First-principles data

According to DFT-r2SCAN, the (0 1 0) face of Cu4SiTe4 (P2221) (remark: perhaps lowered by a distortion) has a surface formation energy of 0.16 J m-2. At the r²SCAN+D4 level, the (2 1 1) face of S (Pa-3) shows a surface formation energy of 0.14 J m-2. According to DFT-r2SCAN, the (1 0 1) face of chalcopyrite ZnSiP2 (I-42d) has a surface formation energy of 1.08 J m-2. At the DFT (LDA) level, the (0 1 0) face of CoRhBi3 (Cmmm) shows a surface formation energy of 0.23 J m-2. At the DFT-r2SCAN level, the (1 0 1) face of WFe4B2P (I4/mcm) shows a surface formation energy of 2.35 J m-2. At the DFT-r2SCAN level, the (013) surface of Cs2Au3 (Immm) shows a surface formation energy of 0.34 J m-2. At the DFT-r2SCAN level, the (1 0 1) face of Fe2GaAl (Pmmm) shows a surface formation energy of 1.49 J m-2. At the DFT-r2SCAN level, the (3 1 1) face of Nb6BiSb (Fmmm) shows a surface formation energy of 1.27 J m-2. At the DFT-r2SCAN level, the (0 0 1) face of YCuS2 (Pnma) shows a surface formation energy of 0.56 J m-2. According to DFT-r2SCAN, the (10-10) face of KPF6 (R-3) has a surface formation energy of 0.15 J m-2. According to DFT-r2SCAN, the (10-11) face of Ta2Mn3Co (R-3m) has a surface formation energy of 2.58 J m-2. According to DFT-r2SCAN, the (10-10) face of Tb6CrTe2 (P-62m) has a surface formation energy of 0.70 J m-2.